Computed values

crystal; space group; case; method; remark; result
ordered In0.5Al0.5P; P-4m2; Rh dopant on an Al site; r2SCAN; the spin is unsure; number of unpaired electrons (q = +2) 0.0
α-cristobalite SiO2(101) with 4.9 single silanols per nm²; -; "band of the Si-O stretch of OH bonded to Si (mixed with the bend of OH bonded to Si; motion of the slab's own bonds; 5 modes per cell) at the reacting site before the step Zn-O-H* + HfCl4 → Zn-O-HfCl3* + HCl (earlier: ZnMe2 binds at O-H and loses Me as CH4, then H2O replaces the grafted group's Me with OH, releasing CH4), 1.6 nm² cell"; PBEsol; "not checked against measurements; rough, from few k-points"; per-cell infrared absorption intensity summed over x and y in the surface plane 610 km/mol
ordered Hf0.5Zr0.5O2; Pc; Sc dopant on a Hf site adjacent to a W dopant on a Hf site, polar orthorhombic phase, Hf and Zr in alternate (001) planes, charge 0, spin 1/2, about C1 symmetry, nucleus: O with 1 W at 1.96 Å, 2 Zr at 2.13 to 2.23 Å and 1 Sc at 2.49 Å, 1.96 Å from the atom with the most spin; r²SCAN on HSE06 geometries; -; "quadrupolar coupling constant χ of oxygen-17 -2.46 MHz; Voronoi spin population of the atom 0.023 electrons"
bare GaP(110); -; "etch step (*Br)(*P)GaBr2 → the surface without it + GaBr3(g) (GaBr3 leaving; once the site has reacted with 3 Br2), 1.25 nm² cell"; r²SCAN+rVV10; -; zero-point correction to the reaction energy to the separated products -0.03 eV
amorphous HfO2 with 6.7 OH per nm²; -; "I atom (in I3Si; bonded to Si; one of 3 alike) of reacted SiI4 (split into I3Si (on O) and I (on Hf)), coverage 0.84 per nm²"; r²SCAN on r²SCAN+rVV10 geometries; "one small patch, and a learned potential made the glass; other products may be lower"; "ground-state Bader charge of I -0.49 e; net Bader charge of the core-ionized iodine atom, core-hole charge included 0.07 e; gain in QTAIM electron population of the adsorbate due to the core hole (exaggerates the charge transfer) 0.15; max–min spread in initial-state I 3d5/2 chemical shifts among like atoms 0.16 eV"
gaseous Cr(C2Me2)(CO)4; -; name: (2-butyne)tetracarbonylchromium; binary-encounter-Bethe (BEB) theory on Hartree-Fock orbitals with an ωB97M-V threshold; not checked against measurements; "maximum total ionisation cross section by electron impact 22.5 Å²; electron energy at the ionization cross section maximum 90 eV"
(NH2 + H)/GaN(10-10) at full coverage (one NH2 atop each surface Ga, one H atop each surface N); -; band of the symmetric N-H stretch of weakly hydrogen-bonded NH2 bonded to Ga (one mode per cell) at the reacting site after the step N-H* + HfCl4 → N-HfCl3* + HCl, 1.0 nm² cell; r²SCAN+rVV10; the product may have lower forms; "harmonic normal-mode frequency 3448 cm-1; harmonic band position after H → D exchange 2494 cm-1"
2H-WSe2 (P63/mmc) with F on 2.08% of the Se sites (6.7×10²⁰ cm⁻³); -; bulk layered crystal, periodic array of neutral dopants, at the undoped r2SCAN+rVV10 lattice, site symmetry m, no spin-orbit coupling; LAK on r²SCAN+rVV10 geometries; "not checked against measurements; another form is close in energy, and other methods may prefer it"; "magnetic moment per impurity atom 1 Bohr magnetons; local magnetic moment of F 0.05 Bohr magnetons; moment carried by the atoms neighbouring fluorine 0.83 Bohr magnetons"
single Ni adatom on bare W-terminated WC(0001); -; -; RPBE; the same calculation in r2SCAN+rVV10 missed its lab check on metal adatoms; ΔE_ads from the free atom (negative = exothermic) -4.109 eV
non-crystalline In-Ga oxide of metal composition In:Ga = 1:2; -; O atom (bonded to 1 In and 2 Ga at 1.83 to 2.09 Å) (the lower in coupling of 2 such), defect-free, quenched sample 5; r2SCAN; "such values missed their lab check; a learned potential made the glass; the sign means little, as η is near 1"; "nuclear quadrupole coupling constant C_Q of ¹⁷O -4.85 MHz; asymmetry parameter of the nuclear quadrupole interaction 0.96"
atomic F adlayer on Rh(100); -; 1.16 nm² cell; RPBE//rev-vdW-DF2; a forced packing, past saturation; mean energy of formation per adsorbate from F2(g) at 18.9 per nm² -1.45 eV
C2H2 adsorbed on the Si-terminated Mo3Si(110) surface precovered with 17.7 Si atoms/nm²; -; 1.35 nm² cell; rev-vdW-DF2; the search may have missed a lower arrangement of the layer; "net Bader charge of the adsorbate -1.36 e; work function change upon adsorption, ΔΦ -0.19 eV; top harmonic vibrational frequency of the adsorbed species 3018 cm-1"
amorphous In-Ga-Zn oxide (In:Ga:Zn = 1:1:4); -; "O atom (neighbours Ga at 1.92 Å (which has 4 O), Zn at 1.96 Å (4 O), Zn at 2.03 Å (3 O), Zn at 2.15 Å (5 O); 2.89 Å from the defect) at an O vacancy (charge 0; the missing O was bonded to 1 Ga and 2 Zn; nearest metals Ga at 1.5 Å, Zn at 1.7 Å, Zn at 2.2 Å, Zn at 3.1 Å and Zn at 3.2 Å)"; r²SCAN with half a core hole; "such values missed their lab check; a learned potential made the glass"; "O K-edge NEXAFS onset shift referenced to the same atom without the defect -0.48 eV; E_centroid(with defect) − E_centroid(without defect) for the same atom's O K-edge absorption 0.06 eV"
amorphous MgSiO3; -; reaction Mg-O + NH3 → Mg-NH2 + H-O of one molecule with one Mg-O bond, at one 1.91 Å bond picked for a low transition state, with the attacked Mg bonded to 5 O, and the leaving O to 1 Si and 2 Mg at angles of 88° and 170° to the bond; r²SCAN+rVV10; "barely checked against measurements; a learned potential made the glass; other bonds change too; probably about 0.2 eV too low, to judge by coupled cluster on molecules; the search is unsure in glasses with a metal; the attacked bond doesn't fully break"; saddle-point energy (isolated molecule + pristine glass taken as zero) -0.02 eV
free-standing (001) slab of polar orthorhombic (Pca21) Hf0.5Zr0.5O2 with 6 cation layers; -; polar axis c, Hf and Zr in alternate planes, 1×2 cell, with 2 × (OH⁻ added on the positive face and H⁺ added on the negative face), doped with 1 Y for Hf and 1 interstitial H per 53 Å² cell, dopants in the outermost cation layer at the polarization's negative face; r²SCAN+rVV10; not checked against measurements; "average ECN of Y 5.2; average bond length d_avg at the Y site 2.250 Å; ⟨q_Bader⟩ of Y 2.26 e; shortest interatomic distance between Y and H 3.18 Å; mean change in the vectors of bonds distant from the dopant sites 0.01 Å"
bare (0001) β-Si3N4; -; "surface Si atom (bonded to 3 N, and to F of the adsorbate; 0.2 Å below the adsorbate-free surface's top heavy atom) beside reacted hexafluorobutadiene (split into C2F3 (on N and Si), C2F2 (on N and Si) and F (on Si)), coverage 0.67 per nm²"; r²SCAN ΔSCF on r²SCAN+rVV10 geometries; "its lab check passed, but had no case like this; the surface is metastable, as it has a lower form; other products may be lower"; "binding energy Eb of the silicon 2p3/2 level with respect to the vacuum level of the surface without adsorbates (calibrated to one measured line) 107.87 eV; Si 2p3/2 relative binding energy (substrate line set to zero) 1.06 eV; Si 2p3/2 core-level shift excluding final-state screening, relative to the same line of the substrate 0.72 eV; final-state contribution to the Si 2p3/2 core-level shift relative to the substrate peak 0.34 eV"
amorphous InGaZnO_x (In/Ga/Zn molar ratio 2/3/1); -; "O atom (bonded to 2 In and 1 Ga; 2.24 Å from the defect) at an O vacancy (charge +2; the missing O was bonded to 1 In and 2 Ga; nearest metals Ga at 1.9 Å, In at 2.0 Å, Ga at 2.2 Å, In at 2.9 Å and Ga at 3.6 Å)"; LAK on r²SCAN geometries; "such values missed their lab check; a learned potential made the glass; includes a lasting rearrangement of the glass"; nuclear quadrupole coupling constant C_Q of ¹⁷O 6.30 MHz
interstitial O in amorphous In-Ga-Zn oxide (In:Ga:Zn = 1:1:2); -; at a site where it rests at charge 0 as a peroxide ion, with O bonded to Ga at 1.89 Å, Ga at 1.97 Å, and O bonded to Zn at 2.10 Å, In at 2.14 Å; r2SCAN; "a learned potential made the glass; not checked against measurements, and a related check on crystals missed; a single hole may be bound too weakly; one site in one model; includes a lasting rearrangement of the glass; a lower form of another sort isn't counted; the holes would rather be in the valence band"; correlation energy U -0.67 eV
As at the Σ5 (310)/[001] symmetric tilt GB in body-centred cubic Mo; -; substituting on the most open Mo site, one solute atom per 0.78 nm²; r2SCAN; this method missed its lab check; solute binding energy relative to a substitutional site in bulk Mo, negative if bound -0.82 eV
AlOs; Pm-3m; anti-site disordering, long-range order parameter 0.75, where 1 is ordered and 0 random, begun with parallel moments; LDA on PBEsol geometries; relaxed without spin; "magnetic moment magnitude averaged over atoms 0.00 Bohr magnetons; maximum absolute atomic magnetic moment 0.50 Bohr magnetons"
P on Si's site with added H near the interface of nitrided SiO2 on the polar faces of 4H-SiC; -; 5.8 Å into the 4H-SiC from interface 1, the Si face, (0001), of 4H-SiC against nitrided SiO2; HSE06; "one site in one model; the passivant doesn't stay bonded at the defect"; integrated spin density in charge state +2 0.00 Bohr magnetons
2H-aluminum nitride; -; B dopant on an Al site adjacent to a vacancy on the N sublattice, net spin 0 μB at charge +3 and 1 μB at charge +2; HSE06; such barriers missed their lab check, and real ones can be far lower; "Marcus electron-capture barrier, q = +3 1.63 eV; classical hole trapping barrier from configuration-coordinate potential energy curves, defect charge +2 before capture 0.00 eV; Marcus barrier height for hole trapping at the defect with charge +2 0.00 eV"
Ru(acac)2(CO)2* → Ru(acac)2(CO)* + CO* on O-modified Ru(10-15) (O coverage 5.9 nm⁻²); -; 1.69 nm² cell, acac: acetylacetonate; harmonic transition-state theory on r²SCAN+rVV10//rev-vdW-DF2; "the same calculation in rev-vdW-DF2 missed its lab check on clean surfaces' barriers; the layer rearranges into a higher form than its reference, and a lower one may exist; the search may have missed a lower arrangement of the layer; any barrier to entering the layer is left out; may be too fast, as any rise to the separated fragments isn't counted"; log10(reaction probability per collision from the gas) at 300 °C, site blocking by the layer ignored 0.0
nitrogen on the oxygen site near the interface of a-Al2O3 on a-InGaZnO4; -; 1.8 Å into the amorphous InGaZnO4 from interface 2, at a site bonded to 2 In + 2 Zn, Fermi level at the VBM of amorphous InGaZnO4, against N2 molecules and O2 molecules; HSE06; "one site in one model; not checked against measurements"; "defect formation energy E_f for q = +1 3.30 eV; defect formation energy E_f for q = 0 4.90 eV; defect formation energy E_f for q = -1 6.51 eV"